RbLiTeO3·2H2O [P1] by r²SCAN shifted to the HSE06 gap => n(589 nm) at 24° from the a axis 1.61, refractive index (589 nm, 12° from c) 1.67, RI (λ = 589 nm, close to the ac-plane normal) 1.69